Computed values

| Compound | Case | Theory | In–P(leaving group) Wiberg bond index | Central In atomic charge (IAO) [e] | Leaving-phosphorus IAO charge [e] |
|---|---|---|---|---|---|
| the second transition state in the aqueous cleavage of the In-P bond of In(OH)2(H2O)-PH2 (a cluster model of InP) by water | no further explicit waters, etchant at 1 mol/L, hydrolysis; at this point: In-P breaks | ωB97M-V/SMD//B3LYP-D4 | 0.08 | 1.61 | 0.06 |